Q: What does MACE-MPA-0 (machine-learned potential) give for monoclinic Ba<sub>2</sub>BiAsO<sub>2</sub>Te<sub>3</sub> [#8]?
A: The heat of formation is -1.40 eV/atom.

Q: What does hybrid DFT (HSE06) give for rhombohedral Ca<sub>2</sub>Pd<sub>3</sub>As [#166] (remark: doubtful: it includes the strain energy of another functional's geometry)?
A: The heat of formation is -0.89 eV/atom.

Q: What does TM give for ZrRuCoAl [F-43m]?
A: The heat of formation is -0.61 eV/atom.

Q: What does BLYP give for Ti2AuNiCu2In2 [P-4m2] (remark: doubtful: it includes the strain energy of another functional's geometry)?
A: The heat of formation is -0.13 eV/atom.

Q: What does rev-vdW-DF2 give for triclinic C<sub>10</sub>H<sub>8</sub>Br<sub>2</sub>Cl<sub>2</sub>As<sub>2</sub>Pt [#2] (remark: doubtful: it includes the strain energy of another functional's geometry)?
A: The heat of formation is 0.02 eV/atom.

Q: What does DFT-PBEsol give for orthorhombic Au<sub>2</sub>Pd<sub>2</sub>SnBi [#63]?
A: The heat of formation is -0.23 eV/atom.

Q: What does PET-MAD-S 1.6 (machine-learned potential) give for tetragonal SrPdZnAs<sub>2</sub> [#119]?
A: The heat of formation is -0.74 eV/atom.

Q: What does MS2 give for rhombohedral MnZrO<sub>3</sub> [#161] (remark: doubtful: it includes the strain energy of another functional's geometry)?
A: The heat of formation is -2.80 eV/atom.

Task: estimate the hybrid DFT (HSE06) result for tetragonal PdAu<sub>6</sub>Sn [#139].
Answer: heat of formation -0.14 eV/atom

Q: What does DFT-PBEsol give for tetragonal TlCoF<sub>3</sub> [#123] (remark: doubtful: it relaxed to a cell whose proportions differ from the given one's by over 8%)?
A: The heat of formation is -1.67 eV/atom.

Task: estimate the DFT-PBEsol result for tetragonal Ti<sub>4</sub>NO [#109].
Answer: heat of formation -1.70 eV/atom

Task: estimate the PET-MAD-S 1.6 (machine-learned potential) result for trigonal In<sub>2</sub>SiSTe<sub>2</sub> [#156].
Answer: heat of formation -0.21 eV/atom

Q: What does DFT-PBEsol give for orthorhombic ordered In<sub>1.5</sub>Al<sub>0.5</sub>NP [#25]?
A: The heat of formation is -0.14 eV/atom.

Q: What does SevenNet-0 (machine-learned potential) give for monoclinic VSn<sub>3</sub>S<sub>5</sub>Se<sub>3</sub> [#8]?
A: The heat of formation is -0.48 eV/atom.

Q: What does r2SCAN+rVV10 give for Sn3ZrO [Pm-3m]?
A: The heat of formation is -0.45 eV/atom.

Q: What does DFT (r2SCAN) give for cubic Zr<sub>3</sub>Ir [#223]?
A: The heat of formation is -0.49 eV/atom.

Q: What does DFT (r2SCAN) give for orthorhombic Mg<sub>3</sub>YLu<sub>2</sub>Rh<sub>2</sub>Au [#38]?
A: The heat of formation is -0.69 eV/atom.

Task: estimate the vdW-DF-cx result for Pb2MnZnO2SeS [P3m1] (remark: doubtful: it includes the strain energy of another functional's geometry).
Answer: heat of formation -0.93 eV/atom

Task: estimate the hybrid DFT (HSE06) result for rhombohedral RbMg<sub>4</sub>P<sub>3</sub> [#166] (remark: doubtful: it includes the strain energy of another functional's geometry).
Answer: heat of formation -0.72 eV/atom

Q: What does vdW-DF-cx give for Au4Ag2Bi3 [C2/m]?
A: The heat of formation is 0.10 eV/atom.

Q: What does DFT (r2SCAN) give for monoclinic Mo<sub>2</sub>WNi<sub>3</sub>AlGe<sub>2</sub> [#6]?
A: The heat of formation is -0.09 eV/atom.

Q: What does DFT (LDA) give for rhombohedral Ca<sub>4</sub>N<sub>2</sub>HBr [#166]?
A: The heat of formation is -1.43 eV/atom.

Q: What does SevenNet-l3i5 (machine-learned potential) give for monoclinic Cd<sub>4</sub>HfGeO<sub>8</sub> [#12]?
A: The heat of formation is -1.67 eV/atom.

Task: estimate the DFT (r2SCAN) result for tetragonal MnIn<sub>2</sub> [#123].
Answer: heat of formation -0.04 eV/atom